Computed values

With DFT (PBEsol), we obtain for orthorhombic TiMoN2 in Pnnm a density of states within about 0.2 eV of the Fermi level of 0.393 states/eV per atom, a shear modulus (Hill average) of 214.6 GPa, a Young's modulus (Hill average) of 530.8 GPa, a Poisson's ratio (Hill average) of 0.237, a longitudinal speed of sound in a polycrystal of 9.149 km/s and a transverse speed of sound in a polycrystal of 5.374 km/s.